Computed values

Tl4PbTe3 (No. 140) was studied in a search for surface states (r2SCAN+rVV10) (remark: may differ on a face or cut of like energy; a narrow gap among heavy atoms, without spin-orbit coupling), where its calculated extension of empty surface states into the gap from the conduction band edge equals 0.00 eV, its calculated extent of occupied surface states into the band gap equals 0.00 eV and its calculated energy range of the band gap covered by surface states equals 0.00 eV.
the (10-14) BiInS2 surface (No. 166) was studied in r2SCAN, where its surface energy per unit area equals 0.2 J/m2.